Computed values

We ran DFT-r2SCAN on an In atom (bonded to 7 O; 3.27 Å from the defect) at interstitial H (charge -1; as a hydroxyl; nearest metals Zn at 2.6 Å, In at 2.7 Å, In at 2.8 Å, In at 3.0 Å and Ga at 3.2 Å) in amorphous phase of In-Ga-Zn-O with 2:2:1 cation stoichiometry (remark: such values missed their lab check, which had only other elements; a learned potential made the glass; metals trap two of the electrons, and in HSE06 such forms are almost never as stable as charge +1; includes a lasting rearrangement of the glass) and found that its ¹¹⁵In C_Q is 235 MHz and its asymmetry parameter of the nuclear quadrupole interaction is 0.24.

When an ordered alloy formed by replacing 1 out of every 8 Ge atoms with Sn in Ge (germanium) [Fd-3m] (Ge7Sn (P-43m), uncharged cell, stretched in the [111] direction with all other strains free to relax) is calculated with DFT-r2SCAN, the transverse strain perpendicular to the loading direction and to [1-10] at 15% tensile strain is -1.4 %, the transverse strain perpendicular to the loading direction and to [1-10] at 17.5% tensile strain is -1.6 % and the transverse strain perpendicular to the loading direction and to [1-10] at 20% tensile strain is -1.9 %.